reaction Hf(NH3)(Cp)* → Hf(NH2)(Cp)* + H* on Hf/N-terminated HfN(100)
functional: harmonic transition-state theory on r2SCAN+rVV10//rev-vdW-DF2
remark: the same calculation in rev-vdW-DF2 missed its lab check on barriers; the barrier may be too low, as DFT didn't follow the whole path
lg(k_fwd/s⁻¹) at 200 °C: 11.3
lg(k_fwd/s⁻¹) at 300 °C: 11.4
lg(k_fwd/s⁻¹) at 400 °C: 11.5
log10 of the reverse rate coefficient in s⁻¹ per surface site at 300 °C, for unit coverages of the reacting species: -8.9

elementary step CH3CC* → CH2CC* + H* on the Al/Cu-terminated θ-CuAl2(101) surface
functional: harmonic transition-state theory on r2SCAN+rVV10//rev-vdW-DF2
remark: the same calculation in rev-vdW-DF2 missed its lab check on barriers
lg(k_fwd/s⁻¹) at 200 °C: 1.0
lg(k_fwd/s⁻¹) at 300 °C: 3.0
lg(k_fwd/s⁻¹) at 400 °C: 4.4
log10 of the reverse rate coefficient in s⁻¹ per surface site at 300 °C, for unit coverages of the reacting species: 3.8

CH3NC(CH3)(O)O* → CH3NC(CH3)O* + O* on Cu(111)
functional: harmonic transition-state theory on optB88-vdW//rev-vdW-DF2
remark: the same calculation in rev-vdW-DF2 missed its lab check on barriers
lg(k_fwd/s⁻¹) at 200 °C: 11.4
lg(k_fwd/s⁻¹) at 300 °C: 11.7
lg(k_fwd/s⁻¹) at 400 °C: 11.9
log10 of the reverse rate coefficient in s⁻¹ per surface site at 300 °C, for unit coverages of the reacting species: 0.0

reaction Rh(acac)(cod)* → Rh(cyclo[CCH2CH2CHCHCH2CH2CH])(acac)* + H* on Rh(100), acac: acetylacetonate, cod: 1,5-cyclooctadiene
functional: harmonic transition-state theory on RPBE//rev-vdW-DF2
lg(k_fwd/s⁻¹) at 200 °C: 11.6
lg(k_fwd/s⁻¹) at 300 °C: 11.8
lg(k_fwd/s⁻¹) at 400 °C: 11.9
log10 of the reverse rate coefficient in s⁻¹ per surface site at 300 °C, for unit coverages of the reacting species: 7.4
log10 γ at 300 °C, γ = reaction probability per gas-surface collision: -7.7

the reaction CH3OH* → CH2OH* + H* on Mo(110) precovered with 7.1 CO per nm², 1.12 nm² cell
functional: harmonic transition-state theory on rev-vdW-DF2
remark: this method missed its lab check on clean surfaces' barriers
lg(k_fwd/s⁻¹) at 200 °C: 5.6
lg(k_fwd/s⁻¹) at 300 °C: 6.8
lg(k_fwd/s⁻¹) at 400 °C: 7.6
log10 of the reverse rate coefficient in s⁻¹ per surface site at 300 °C, for unit coverages of the reacting species: 6.4

reaction Ir(C2H4)2(Cp)* → Ir(cyclo[CCHCHCHCH])(C2H4)2* + H* on Ir(111) precovered with 1.2 (Cp) per nm², simulation cell of 1.61 nm² in the surface plane
functional: harmonic transition-state theory on rev-vdW-DF2
remark: this method missed its lab check on clean surfaces' barriers; may be too fast, as any rise to the separated fragments isn't counted
lg(k_fwd/s⁻¹) at 200 °C: 11.1
lg(k_fwd/s⁻¹) at 300 °C: 11.3
lg(k_fwd/s⁻¹) at 400 °C: 11.5

surface reaction HfBr* + H* → Hf* + HBr* at the Si-terminated HfSi(210) facet (axis convention b < c < a)
functional: harmonic transition-state theory on optB88-vdW//rev-vdW-DF2
remark: the same calculation in rev-vdW-DF2 missed its lab check on barriers; no saddle, and the path may rise further
log10 of the forward rate coefficient in s⁻¹ per surface site at 200 °C, for unit coverages of the reactants: -14.0
log10 of the forward rate coefficient in s⁻¹ per surface site at 300 °C, for unit coverages of the reactants: -9.0
log10 of the forward rate coefficient in s⁻¹ per surface site at 400 °C, for unit coverages of the reactants: -5.5
log10 of the reverse rate coefficient in s⁻¹ per surface site at 300 °C, for unit coverages of the reacting species: 11.9

reaction TiCpCl2* → TiCpCl* + Cl* on Si/Ti-terminated C54-TiSi2(131) (axes a < b < c)
functional: harmonic transition-state theory on optB88-vdW//rev-vdW-DF2
remark: the same calculation in rev-vdW-DF2 missed its lab check on barriers
lg(k_fwd/s⁻¹) at 200 °C: 6.9
lg(k_fwd/s⁻¹) at 300 °C: 7.9
lg(k_fwd/s⁻¹) at 400 °C: 8.6
log10 of the reverse rate coefficient in s⁻¹ per surface site at 300 °C, for unit coverages of the reacting species: 5.2

surface step MoI4* + H* → MoI3* + HI* on the Mo/Si-terminated (110) surface of tetragonal MoSi2
functional: harmonic transition-state theory on r2SCAN+rVV10//rev-vdW-DF2
remark: the same calculation in rev-vdW-DF2 missed its lab check on barriers; no saddle, and the path may rise further
log10 of the forward rate coefficient in s⁻¹ per surface site at 200 °C, for unit coverages of the reactants: -5.0
log10 of the forward rate coefficient in s⁻¹ per surface site at 300 °C, for unit coverages of the reactants: -1.6
log10 of the forward rate coefficient in s⁻¹ per surface site at 400 °C, for unit coverages of the reactants: 0.7
log10 of the reverse rate coefficient in s⁻¹ per surface site at 300 °C, for unit coverages of the reacting species: 13.1

reaction RuCp2* → Ru(Cp)* + (Cp)* on Ru(10-15) precovered with 1.8 (Cp) per nm², simulation cell of 1.69 nm² in the surface plane
functional: harmonic transition-state theory on RPBE//rev-vdW-DF2
remark: an adsorbate's ring lies on the surface, and has nearly left its metal; may be too fast, as any rise to the separated fragments isn't counted; the reactant is unbound in this method, so this means little
lg(k_fwd/s⁻¹) at 200 °C: 11.9
lg(k_fwd/s⁻¹) at 300 °C: 12.2
lg(k_fwd/s⁻¹) at 400 °C: 12.4

reaction Al(CH3CH(CH2)CH3)3* → Al(CH3CH(CH2)CH3)2* + CH3CH(CH2)CH3* on Al/Ni-terminated NiAl(110) precovered with 2.4 Me-amd per nm², 1.64 nm² cell, Me-amd: N,N'-dimethylacetamidinate
functional: harmonic transition-state theory on rev-vdW-DF2
remark: this method missed its lab check on clean surfaces' barriers; it may split as it lands; the layer rearranges into a higher form than its reference, and a lower one may exist; may be too fast, as any rise to the separated fragments isn't counted
lg(k_fwd/s⁻¹) at 200 °C: 0.9
lg(k_fwd/s⁻¹) at 300 °C: 2.4
lg(k_fwd/s⁻¹) at 400 °C: 3.4

reaction Al(N(CH3)2)* → Al* + N(CH3)2* on Al/Cu-terminated η2-CuAl(001) (axes b < c < a)
functional: harmonic transition-state theory on optB88-vdW//rev-vdW-DF2
remark: the same calculation in rev-vdW-DF2 missed its lab check on barriers
lg(k_fwd/s⁻¹) at 200 °C: 5.2
lg(k_fwd/s⁻¹) at 300 °C: 6.8
lg(k_fwd/s⁻¹) at 400 °C: 7.9
log10 of the reverse rate coefficient in s⁻¹ per surface site at 300 °C, for unit coverages of the reacting species: 8.1